Simulation summary

- NiO (R3m): vdW-DF-cx magnetic moment 0.87 μB/atom
- monoclinic DyHO₂ (P2₁/m, #11), cell parameters taken from SmHO₂: HSE06 hybrid DFT magnetic moment 1.25 μB/atom
- hexagonal Mo₃InO₉ (P6mm, #183), +2.4% [0001] uniaxial strain: vdW-DF-cx magnetic moment 0.04 μB/atom
- monoclinic Co₂Pd₂Ni₃ (Cm, #8): OFR2 magnetic moment 0.91 μB/atom
- triclinic CoMn₂TaO₆ (P1, #1): r²SCANh magnetic moment 0.20 μB/atom
- monoclinic Mn₂Au₄Ni₃ (C2/m, #12): HISS magnetic moment 1.32 μB/atom
- tetragonal MgCuZn₂O₄ (I-42m, #121): r2SCAN meta-GGA magnetic moment 0.12 μB/atom
- rhombohedral FeNi (R-3m, #166): r2SCAN meta-GGA magnetic moment 1.74 μB/atom [experiment: Fe0.5Ni0.5 (alloy, Fm-3m): saturation moment per atom = 1.56 μB (single crystal, 300 K, disordered, volume magnetization)]
- cubic Ni₂SiO₄ (Fd-3m, #227), at a pressure of 5 GPa: HSE06 hybrid DFT magnetic moment 0.57 μB/atom
- Pt2CoAl2 (I4/mmm): TASK magnetic moment 0.42 μB/atom
- hexagonal ScTaCo₄Ga₂ (P-6m2, #187): HSE06 hybrid DFT magnetic moment 0.64 μB/atom
- trigonal Tl₂LiCrH₆ (P-3m1, #164): WC magnetic moment 0.30 μB/atom
- cubic CoNi₇ (Fm-3m, #225): GGA-PBEsol magnetic moment 0.74 μB/atom
- Tl3MnCl5 (I4/mcm): HISS magnetic moment 0.56 μB/atom
- tetragonal LaNiNb₂O₇Cl (P4/mmm, #123): GGA-PBEsol magnetic moment 0.05 μB/atom
- Nb2Fe3Ni (R-3m), spins parallel: mBEEF magnetic moment 0.53 μB/atom